Calculated properties

| formula | system | functional | remark | result |
|---|---|---|---|---|
| CH2CHCHC* → CHCHCHC* + H* on the Al-terminated Al3Ti(110) surface | - | rev-vdW-DF2 | not checked against measurements | reaction energy for separately adsorbed reactants and products 0.08 eV |
| bare TiSi2 (C54) (001) | reaction Si(nPr)(OMe)3 → C6H15O3Si* + H* (by C-H scission; Si(nPr)(OMe)3 = trimethoxy(propyl)silane), 1.57 nm² supercell | r2SCAN+rVV10 | not checked against measurements; the slab has a lower form | reaction energy with the products still adsorbed, referenced to the separated reactants -1.07 eV |
| the reaction Ru(cyclo[CCHCHCHCH])(C2H5)(CO)2* → Ru(C2H5)(CO)2* + cyclo[CCHCHCHCH]* on Ru(10-15) | - | r2SCAN+rVV10//rev-vdW-DF2 | this method puts whole depositions too far uphill | reaction energy for separately adsorbed reactants and products -0.80 eV |
| SiHOC(CH3)(CHC(CH3)(O))(ads) → SiOC(CH3)(CHC(CH3)(O))(ads) + H(ads) on Mo(321) | - | optB88-vdW//rev-vdW-DF2 | not checked against measurements | reaction energy for separately adsorbed reactants and products -0.69 eV |
| pristine W(110) | reaction HfI4 → HfI3* + I* at a full inhibitor layer of 3-hexyne (bound by hexyne → C6H9* + ½ H2; 3.4 per nm²), less one molecule per cell,, 1.48 nm² supercell | r2SCAN+rVV10 | not checked against measurements | reaction energy with the products still adsorbed, referenced to the separated reactants -2.56 eV |
| amorphous SiO2 surface bearing 4.1 OH groups per nm² | reaction OH* + APTES → C9H22NO3Si* + H2O (APTES = (3-aminopropyl)triethoxysilane), 1.45 nm² supercell | ωB97M-V//r2SCAN+rVV10 | not checked against measurements; one patch of a glass that a learned potential made; the slab has a lower form | reaction energy with the products still adsorbed, referenced to the separated reactants -1.20 eV; overall reaction energy, separated reactants to separated products -0.37 eV; desorption energy of the gaseous by-product 0.84 eV |
| reaction TaH(Cp)* → TaH* + (Cp)* on Si-terminated TaSi2(10-12) | - | r2SCAN+rVV10//rev-vdW-DF2 | this method puts whole depositions too far uphill; the surface itself rearranges | reaction energy for separately adsorbed reactants and products 2.49 eV |
| reaction chain-C6* → 2 CCC* on Co/Si-terminated CoSi(100) | chain-C6: a chain of bare carbon atoms | RPBE//rev-vdW-DF2 | not checked against measurements | reaction energy for separately adsorbed reactants and products 0.87 eV |
| otherwise H-covered Si(001)-2×1 | reaction SiH2CH3* + H* → SiH2* + CH4(g) (elimination from an adsorbed fragment; the group's CH3 leaves with the other site's H) at the two atoms of one dimer (Ge-SiH2CH3 and Ge-H), 2.36 nm² cell | r2SCAN+rVV10 | not checked against measurements; the path's product lies well above the lowest | ΔE_rxn (separated products) 1.83 eV; ΔEr to the adsorbed product state, prior to desorption 1.72 eV; desorption energy of the gaseous product 0.11 eV |
| the reaction SiHCl* → SiH* + Cl* on Ru/Si-terminated CsCl-type RuSi(110) | - | r2SCAN+rVV10//rev-vdW-DF2 | not checked against measurements | reaction energy for separately adsorbed reactants and products 0.53 eV |
| the reaction HCHO* → HCO* + H* on Al/Ir-terminated IrAl(110) | - | r2SCAN+rVV10//rev-vdW-DF2 | not checked against measurements | reaction energy for separately adsorbed reactants and products -0.57 eV |
| w-CoO(0001) with a bridging OH density of 5.7 × 10¹⁴ cm⁻² (Co native oxide model) | reaction Ru(dmbd)(CO)3 → C9H9O3Ru* + H* (by C-H scission; Ru(dmbd)(CO)3 = tricarbonyl(2,3-dimethylbutadiene)ruthenium), 1.40 nm² supercell | optB88-vdW//r2SCAN+rVV10 | not checked against measurements; this method nearly closes the oxide's gap | reaction energy with the products still adsorbed, referenced to the separated reactants -0.19 eV |
| CH3N* → CH3* + N* on the Si-terminated Mo3Si(110) surface | - | rev-vdW-DF2 | not checked against measurements | reaction energy for separately adsorbed reactants and products 0.27 eV |
| AlH(CH2CHCH2)* → Al(CH2CHCH2)* + H* on Al/Ni-terminated NiAl(110) | - | rev-vdW-DF2 | this method puts whole depositions too far uphill | reaction energy for separately adsorbed reactants and products -0.12 eV |
| reaction Co(iPr-amd)2* → Co(iPr-amd)* + iPr-amd* on Al/Co-terminated CoAl(110) | iPr-amd: N,N'-diisopropylacetamidinate | RPBE//rev-vdW-DF2 | this method puts whole depositions too far uphill; the program warned about an electronic state; may be bound too weakly, as this method favours another spin | reaction energy for separately adsorbed reactants and products -0.94 eV |
| Al(CH3CH(CH2)CH3)* → Al* + CH3CH(CH2)CH3* on Al/Sc-terminated Al3Sc(111) | - | rev-vdW-DF2 | this method puts whole depositions too far uphill | reaction energy for separately adsorbed reactants and products 0.27 eV |